{"formula": "In3GaAl2As5P", "sg": "Cm", "xc": "r2SCAN", "directionally averaged hole effective mass (harmonic mean) [mₑ]": 0.168, "median optical transition energy E_med [eV]": 4.279}
{"formula": "CdSiP2", "sg": "I-42d", "case": "-0.8% uniaxial strain along [110]", "xc": "GLLB-SC", "directionally averaged hole effective mass (harmonic mean) [mₑ]": 0.333, "experiment": "unstrained CdSiP2 (chalcopyrite, I-42d): hole mass = 0.7 m_e"}